DFT results

| Formula | Space group | Case | Method | Effective mass of electrons [m₀] | expt. |
|---|---|---|---|---|---|
| 19H-carborundum | - | +2.25% isotropic strain within the (11-20) plane | PBEsol | 0.41 | unstrained SiC (alpha, wurtzite, P63mc): electron mass 0.6 m_e (300 K) |
| monoclinic SrSc2ZrO6 | P2_1/c, no. 14 | - | PBE | 1.27 | - |